Simulation summary

Task: estimate the r²SCAN+rVV10 result for N2H4 on fluorinated m-HfO2(001) (7.6 bridging F/nm²) (undissociated, 0.95 molecules/nm²) (remark: one of several forms of this termination; the surface is metastable, as it has a lower form).
Answer: shortest bond from adsorbate N to surface Hf 2.41 Å, min. d(H···F), H-bond with the adsorbed molecule's N-H as the donor 2.04 Å, largest Δr(N–H) upon adsorption 0.007 Å and maximum adsorption-induced N–N bond length change 0.006 Å